First-principles data

ZnC4H4O4 (C2, no. 5), neutral vacant O site (Va_O) (site 2 of 2), 52-atom cell, from the pure elements by HSE06 → energy of formation 4.39 eV
CaIrGaAl (R3m), neutral Ga vacancy, 52-atom cell, from the pure elements by r²SCAN+SOC → energy of formation 1.90 eV
cobalticyanic acid (P-31m, no. 162), neutral N self-interstitial (N_i), 32-atom cell, from the pure elements by SevenNet-0 (machine-learned potential) → energy of formation 5.87 eV
Ru2NiAl2 (I4mm), neutral Al-on-Ru antisite (next to 8 Al, 1 Ni and 5 Ru), 25-atom cell, from the pure elements by PBEsol → energy of formation 0.29 eV
VHfTaC3 (P3m1), neutral Hf vacancy (site 1 of 2), 48-atom cell, from the pure elements by rSCAN (remark: doubtful: it includes the strain energy of another functional's geometry) → energy of formation 6.39 eV
ordered In0.4Ga0.6N (Cm, no. 8), neutral In-on-Ga antisite defect (In_Ga) (site 3 of 3), 30-atom cell, from the pure elements by WC (remark: doubtful: it includes the strain energy of another functional's geometry) → energy of formation 1.17 eV
ScZrRuAg (P4mm), neutral Zr vacancy, 32-atom cell, from the pure elements by HSE06 (remark: doubtful: it includes the strain energy of another functional's geometry) → energy of formation 1.80 eV
Mo3Se3I (R-3, no. 148), neutral Se-on-I antisite defect (Se_I), 28-atom cell, from the pure elements by PET-OMat-S (machine-learned potential) → energy of formation 0.03 eV